Computed values

Ba3Au in R-3m, (11-20) surface, 9.2 Å film / DFT-LDA / work function φ: 1.5 eV
PtAuAg2 in Pmm2, No. 25, (110) face, film 9.2 angstroms in thickness / HSE06 hybrid DFT (remark: doubtful: the k-mesh, or the interpolation on it, may be too coarse) / work function φ: 4.8 eV
Pd3Ni2 in C2/c, No. 15, (001) face, film 8.6 angstroms in thickness / r2SCAN meta-GGA / work function φ: 4.8 eV
W3Mo2 in R-3m, No. 166, (0001) face, film 13.6 angstroms in thickness / WC / work function φ: 3.8 eV
CrFe3Sb4 in P-3m1, No. 164, (10-10) face, film 3.4 angstroms in thickness / TM / work function φ: 4.6 eV
Zr5In in Cmmm, No. 65, (010) face, film 20.4 angstroms in thickness / r²SCAN+D3(BJ) / work function φ: 3.9 eV
Ru3Pt2Ni in Cm, No. 8, (010) face, film 4.1 angstroms in thickness / DFT (PBEsol) / work function φ: 4.9 eV
In2ZrTe3 in C2/m, No. 12, (010) face, film 19.2 angstroms in thickness / r2SCAN meta-GGA (remark: doubtful) / work function φ: 4.3 eV
Ru2PtNiAl4 in P4/mmm, No. 123, (110) face, film 8.5 angstroms in thickness / DFT (PBEsol) / work function φ: 4.9 eV
SnAsTe3 in R3m, No. 160, nanosheet, N = 3 layers / HSE06 hybrid DFT / work function φ: 5.0 eV
Sc3PdGe3 in C2/m, (100) surface, 9.5 Å film / HISS / work function φ: 3.8 eV
BaAu2 in I4_1/amd, No. 141, (110) face, film 9.4 angstroms in thickness / HSE12 / work function φ: 2.6 eV
V4SnC2Se in P-6m2, (11-20) surface, 4.6 Å film / DFT (PBEsol) / work function φ: 4.2 eV
Zr2Zn3 in Cmcm, No. 63, (001) face, film 6.3 angstroms in thickness / DFT-LDA / work function φ: 3.5 eV
A15 Cr, (001) face, film 8.4 angstroms in thickness / r2SCAN meta-GGA / work function φ: 5.0 eV; vs experiment: Cr (phase not stated): work function 4.5 eV (clean surface in vacuum)
CaSc2Zn9 in C2/m, No. 12, (100) face, film 4.3 angstroms in thickness / HISS / work function φ: 3.8 eV
CaMg2Zn9 in C2/m, No. 12, (100) face, film 8.5 angstroms in thickness / HSE06 hybrid DFT / work function φ: 4.2 eV
Zr2PtSi2 in P4/mbm, No. 127, (100) face, film 12.7 angstroms in thickness / r2SCAN meta-GGA / work function φ: 3.5 eV
Fe2Pd6Ag, film, in (001) orientation,, around 8 Å in thickness, indices relative to the ordered structure's axes / HSE12s / work function φ: 4.3 eV
TaPtSe3Te in Cm, No. 8, nanosheet, layer number N = 1 / r²SCAN+D3(BJ) (remark: doubtful) / work function φ: 4.3 eV
HfZrMo, (100) film, about 8 Å thick / vdW-DF3-opt2 / work function φ: 3.7 eV
PdAuSn in I4mm, No. 107, (110) face, film 10.0 angstroms in thickness / HSE12s / work function φ: 4.6 eV
RhPt3 in P4/mmm, No. 123, (110) face, film 7.8 angstroms in thickness / DFT-LDA / work function φ: 5.7 eV
Ti3W4, film, in (0001) orientation,, film thickness ~13 Å, {111}-oriented with respect to the parent cubic axes, Ta in place of the outermost W / DFT (PBEsol) / work function φ: 3.9 eV
La2Sc2Sb2P in I4/mmm, No. 139, (100) face, film 4.8 angstroms in thickness / DFT (PBEsol) / work function φ: 3.0 eV
W6Ag, film, in (110) orientation,, film thickness ~8 Å, {521}-oriented with respect to the parent cubic axes, Re in place of the outermost W / r2SCAN meta-GGA / work function φ: 4.3 eV
HfTiS2Se2 in C2/m, sheet, 4 layers / rVV10 / work function φ: 5.7 eV
TaMoSi, film, in (010) orientation,, ~12 Å slab cut parallel to {100} of the tetragonal parent structure, with Nb occupying the outermost Ta sites / r2SCAN meta-GGA / work function φ: 3.7 eV
VCr in Fd-3m, No. 227, (111) face, film 13.3 angstroms in thickness / MS-B86bl / work function φ: 3.9 eV
WB2 in R-3m, No. 166, (11-20) face, film 6.0 angstroms in thickness / HSE06 hybrid DFT / work function φ: 4.8 eV
Au6Ag2Ge in Cmmm, No. 65, (010) face, film 21.1 angstroms in thickness / DFT (PBEsol) / work function φ: 5.0 eV
YPdGa2 in Cmcm, No. 63, (010) face, film 5.0 angstroms in thickness / DFT (PBEsol) / work function φ: 3.5 eV